[HISS] ordered In0.5Al0.5Se(11-20) (space group R3m, #160), 3.7 Å thin film: electron affinity (EA) = 4.71 eV
[MACE-MPA-0 (machine-learned potential)] Ni2CuAl4 (space group R-3m, #166) (remark: without LO-TO splitting): maximum zone-center phonon frequency (no LO-TO splitting) = 338 1/cm
[SevenNet-0 (machine-learned potential)] InBiTe (space group Pnma, #62): average volume per atom = 37.8 Å^3/atom
[PBEsol] SnGe5 (space group P1, #1), neutral Ge monovacancy (site 9 of 10), Ge-rich limit, 36-atom supercell: energy of formation = 1.34 eV
[SCAN] ordered AlP0.5As0.5(100) (space group Pca2_1, #29), 3.4 Å thin film: ionization potential (IP) = 5.95 eV
[HSE06] La2Ni3IrGe4 (space group P4mm, #99), neutral antisite Ir on the Ni sublattice (5-fold site), 30 atoms/cell: N(E) within ~0.4 eV of EF = 0.466 states/eV per atom
[r2SCAN] pseudobrookite magnesium dititanate, Ga at the Mg position, 1/6 substitution: calculated widest band gap in the vicinity of the Fermi level = 3.219 eV, calculated E_gap (HOMO-LUMO) = 0.000 eV; vs experiment: undoped MgTi2O5 (pseudobrookite, Cmcm): band gap 3.4 eV
[HSE06] Mn3Pt (space group Pm-3m), (111) surface, 4.1 Å film (remark: doubtful): work function φ = 4.53 eV
[PBEsol+D3(BJ)] ordered ZnS0.25Se0.75(11-20) (space group P3m1, #156), 5.9 Å thin film: ionization potential (IP) = 6.11 eV
[optB86b-vdW] Ag4Al3 (space group C2/m), (110) surface, 8.3 Å film (remark: doubtful): N(E) within ~0.2 eV of EF = 0.292 states/eV per atom
[PBEsol] ordered Hg0.75Zn0.25Se (space group I-42m, #121): calculated E_gap (HOMO-LUMO) = 0.000 eV
[PBEsol] lithium sulfide(11-20) (space group P6_3/mmc, #194), 5.8 Å thin film: surface energy per unit area = 0.52 J/m2
[rSCAN] eulytite (bismuth orthosilicate), Ti at the Bi position, 1/8 substitution: total spin magnetic moment of the cell = 1 μ_B, largest local magnetic moment (spin contribution) = 0.869 μ_B
[PBEsol+DMFT] Nb3VTe8 (space group R-3m, #166), sheet, N = 3 layers (remark: not the ground state): largest persistent d-electron local moment in the paramagnet = 2.004 μ_B, largest instantaneous d-shell magnetic moment = 2.558 μ_B
[r2SCAN] Ba2In2Bi2P(010) (space group C2/m, #12), 10.8 Å thin film: work function φ = 3.49 eV
[PBEsol] Ta2V (space group P4/mmm, #123): elastic stiffness constant C33 = 287.1 GPa, elastic stiffness constant C44 = 55.85 GPa, Poisson's ratio νH in the Hill approximation = 0.369, longitudinal wave velocity of the polycrystalline aggregate = 4.445 km s⁻¹, polycrystalline transverse sound velocity = 2.023 km s⁻¹, elastic Debye temperature θD = 268.5 K